We ran DFT (r2SCAN) on Ag<sub>Zn</sub> in SrZn<sub>2</sub> [P6/mmm] (1-in-24 replacement) and found that its a-axis length is 4.505 Å, its unit-cell edge length c is 4.285 Å, its average nearest-neighbor distance at the 3-coordinate dopant site is 2.674 Å and its ΔV<sub>atom</sub>/V<sub>atom</sub> is 0.174 %.
When NaAgIn2Te4 [I-4] is calculated with DFT (r2SCAN), the a-axis length is 6.760 Å and the unit-cell edge length c is 12.67 Å.
We ran DFT (r2SCAN) on Sc<sub>9</sub>HfAl<sub>2</sub> [P4/mmm] and found that its a-axis length is 4.455 Å and its unit-cell edge length c is 13.62 Å.
We ran DFT (r2SCAN) on W2Ir3Co3 [Amm2] and found that its a-axis length is 4.285 Å, its b is 5.385 Å and its unit-cell edge length c is 9.166 Å.
When FePtNi<sub>2</sub> [I4/mmm] is calculated with DFT (r2SCAN), the a-axis length is 3.663 Å and the unit-cell edge length c is 21.89 Å.
We ran DFT (r2SCAN) on N substituting for S in TiS [P-6m2] (1 in 18) and found that its a-axis length is 3.247 Å, its unit-cell edge length c is 3.190 Å, its average nearest-neighbor distance at the 6-coordinate dopant site is 2.298 Å and its ΔV<sub>atom</sub>/V<sub>atom</sub> is -1.806 %.
When ordered Ga<sub>0.75</sub>Al<sub>0.25</sub>Sb [C222<sub>1</sub>] is calculated with DFT (r2SCAN), the a-axis length is 12.30 Å, the b is 12.30 Å and the unit-cell edge length c is 6.131 Å.
We ran DFT (r2SCAN) on Pb<sub>Ga</sub> (next to 1 In, 2 S and 1 Se) in a sheet of In<sub>3</sub>Ga<sub>3</sub>SSe<sub>5</sub> (1-in-9 replacement) and found that its a-axis length is 3.927 Å, its b is 20.26 Å, its vertical height h between the lowest and highest atoms is 5.728 Å, its average nearest-neighbor distance at the 4-coordinate dopant site is 2.816 Å and its per-atom area change ΔA/A<sub>0</sub> is 2.171 %.
We ran DFT (r2SCAN) on Ni<sub>2</sub>B [Fm-3m] and found that its a-axis length is 4.816 Å.
When Br<sub>S</sub> (1-fold site) in Tl<sub>2</sub>PbZrS<sub>4</sub> [C2/c] (with 12.5% bromine) is calculated with DFT (r2SCAN), the a-axis length is 16.22 Å, the b is 8.295 Å, the unit-cell edge length c is 6.749 Å, the average distance from the dopant site to its nearest neighbor is 2.902 Å and the ΔV<sub>atom</sub>/V<sub>atom</sub> is 3.773 %.
When Sn<sub>V</sub> in VW<sub>2</sub> [I4/mmm] (1-in-9 replacement) is calculated with DFT (r2SCAN), the a-axis length is 3.128 Å, the unit-cell edge length c is 9.345 Å, the average nearest-neighbor distance at the 8-coordinate dopant site is 2.767 Å and the ΔV<sub>atom</sub>/V<sub>atom</sub> is 2.155 %.
We ran DFT (r2SCAN) on PtAu<sub>2</sub>Cu<sub>4</sub> [I4/mmm] and found that its a-axis length is 5.455 Å and its unit-cell edge length c is 7.144 Å.
When TiFeSi [Pnma] is calculated with DFT (r2SCAN), the a-axis length is 6.014 Å, the b is 3.888 Å and the unit-cell edge length c is 6.632 Å.
When Au substituting for Cu in HgBa2CuO4 [P4/mmm] (1 in 4) is calculated with DFT (r2SCAN), the a-axis length is 3.946 Å, the unit-cell edge length c is 9.661 Å, the average nearest-neighbor distance at the 4-coordinate dopant site is 2.040 Å and the ΔV<sub>atom</sub>/V<sub>atom</sub> is 3.099 %.
We ran DFT (r2SCAN) on Ti2Ir3Sn2 [R3m] and found that its a-axis length is 4.409 Å, its unit-cell edge length c is 21.64 Å, its D<sub>calc</sub> is 12.44 g cm⁻³, its mean NN distance is 2.662 Å and its minimum nearest-neighbour distance is 2.632 Å.
When Ti<sub>2</sub>V<sub>2</sub>C<sub>3</sub>N [R-3m] is calculated with DFT (r2SCAN), the a-axis length is 2.978 Å and the unit-cell edge length c is 29.15 Å.